Calculated properties

Q: What does r2SCAN+U give for NiCaO2 (Fd-3m, No. 227)?
A: The ρ is 4.87 g/cc and the energy relative to competing phases is 65 meV/atom.

Q: What does r2SCAN+rVV10 give for BiIrO3 (P3m1) (no spin)?
A: The ρ is 11.29 g/cc, the cohesive energy is 4.73 eV atom⁻¹ and the DOS(E_F) is 0.331 per eV per atom.

Q: What does r²SCAN give for the (1 0 0) Sn2Ru4TaLu surface (P4/mmm, No. 123)?
A: The E_surf is 2.04 J/m2.

Task: estimate the HSE result for Tl2TeO6 (Pbcn).
Answer: calculated minimum direct band gap 0.91 eV

Q: What does HSE give for V3NaO6 (P-6, No. 174)?
A: The calculated bandgap energy is 0.00 eV.

Task: estimate the r2SCAN+U result for FeLi2O3 (C2/c, No. 15).
Answer: bulk modulus B_0 123 GPa

Task: estimate the r²SCAN result for Ti4Cd2N3 (P-3m1, No. 164).
Answer: shear modulus of elasticity 79.6 GPa and Young's modulus 204 GPa

Q: What does HSE give for Li3MnAl3O7 (R3m)?
A: The average volume per atom is 8.5 A^3/atom.

Q: What does r2SCAN+rVV10 give for HfInBiSe (P1)?
A: The formation energy is -0.65 eV atom⁻¹.

Q: What does r2SCAN+rVV10 give for BeMgTe2 (Pna21, No. 33)?
A: The total magnetic moment per atom is 0.00 μB/atom.

Task: estimate the r2SCAN+rVV10 result for SnPtIrSiSb (Pc, No. 7) (no spin).
Answer: ρ 11.14 g/cc, cohesive energy 5.51 eV atom⁻¹ and DOS(E_F) 0.28 per eV per atom

Task: estimate the r²SCAN result for Ba3BiSnO4 (Pmmn).
Answer: average volume per atom 22.2 A^3/atom